Simulation summary

According to PBEsol on HSE06 geometries, Ga-site Be adjacent to Ga-site Fe in gallium nitride (charge 0, spin 3, about C1 symmetry, nucleus: Ga with 4 N at 1.93 to 1.95 Å, 5.52 Å from the atom with the most spin) (remark: a state with opposed spins is lower; not HSE06's ground state; not a gapped ground state in this method) has a nuclear quadrupole coupling constant (NQCC) of gallium-69 of 12.6 MHz and a spin-up minus spin-down electron count in the atom's Voronoi cell of -0.002 electrons.